compound, space group, functional, Re εr at 633 nm wavelength, Im(ε) at 633 nm
Ca2Au3Zn4Ga, P-4m2, DFT (r2SCAN), -19, 15
LaRhIrGa2, I-4m2, DFT (r2SCAN), 0.78, 22
NaAuTe, P6_3/mmc, r2SCAN+rVV10, 7.8, 4.2
Fe7CoN2, Fm-3m, DFT (r2SCAN), 4.7, 17
Sr2ZnBi2, Ibam, r2SCAN+rVV10, 17, 13
Th3BSe2, C2/m, r2SCAN+rVV10, 2.2, 8.1
V2RuB2, Cmmm, DFT (r2SCAN), 4.5, 29
Ru3Al2B2, Cmmm, DFT (r2SCAN), 4.3, 17
CaScGa2, Amm2, DFT (r2SCAN), -1.2, 19
Ca2IrAg, P4/mmm, DFT (r2SCAN), -14, 11
Ba3Rh7P2, R-3m, DFT (r2SCAN), 0.88, 18
RhSn, P213, DFT (r2SCAN), 11, 22
NiPdIn4, I4/mcm, DFT (r2SCAN), -5.2, 14
Mg3TaRh4, Pmmm, DFT (r2SCAN), 0.99, 21
Mg4Au3Bi, R-3m, DFT (r2SCAN), -20, 17
BaMgZnSn2, I-4m2, DFT (r2SCAN), 11, 23